DFT results

DFT (r2SCAN) gives cubic AsMg₂₃Y₆ in #225 an Y 4d PDOS at E_F (states/eV/Y atom) of 1.25, an As 4s PDOS at E_F (states/eV/As atom) of 0.013 and an As 4p PDOS at E_F (states/eV/As atom) of 0.066. DFT (r2SCAN) gives Sc3Zr3CuTe2 in P-62m a Sc 3d PDOS at E_F (states/eV/Sc atom) of 0.74, a Zr 4d PDOS at E_F (states/eV/Zr atom) of 0.84, a Cu 3d PDOS at E_F (states/eV/Cu atom) of 0.11, a Te 5s PDOS at E_F (states/eV/Te atom) of 0.007 and a Te 5p PDOS at E_F (states/eV/Te atom) of 0.038. DFT (r2SCAN) predicts that rhombohedral Mn₃Mo₃Si₂ in #155 has a Mo 4d PDOS at E_F (states/eV/Mo atom) of 0.62, a Mn 3d PDOS at E_F (states/eV/Mn atom) of 0.64 and a Si 3p PDOS at E_F (states/eV/Si atom) of 0.15. DFT (r2SCAN) gives orthorhombic B₄MoSc in #71 a Sc 3d PDOS at E_F (states/eV/Sc atom) of 0.21, a Mo 4d PDOS at E_F (states/eV/Mo atom) of 1.16 and a B 2p PDOS at E_F (states/eV/B atom) of 0.11. DFT (r2SCAN) predicts that La2Pd4GeSb3 in P-4m2 has a Sb 5p PDOS at E_F (states/eV/Sb atom) of 0.37. DFT (r2SCAN) predicts that CsCl-type IrY has an Y 4d PDOS at E_F (states/eV/Y atom) of 0.11 and an Ir 5d PDOS at E_F (states/eV/Ir atom) of 0.31. DFT (r2SCAN) gives tetragonal As₃GePt₄Sr₂ in #115 a Sr 4d PDOS at E_F (states/eV/Sr atom) of 0.39, a Pt 5d PDOS at E_F (states/eV/Pt atom) of 0.46, a Ge 4s PDOS at E_F (states/eV/Ge atom) of 0.14, a Ge 4p PDOS at E_F (states/eV/Ge atom) of 0.35, an As 4s PDOS at E_F (states/eV/As atom) of 0.076 and an As 4p PDOS at E_F (states/eV/As atom) of 0.52. r2SCAN+rVV10 predicts that orthorhombic SSn₃ in #25 has a Sn 5s PDOS at E_F (states/eV/Sn atom) of 0.081, a Sn 5p PDOS at E_F (states/eV/Sn atom) of 0.31 and a S 3p PDOS at E_F (states/eV/S atom) of 0.11.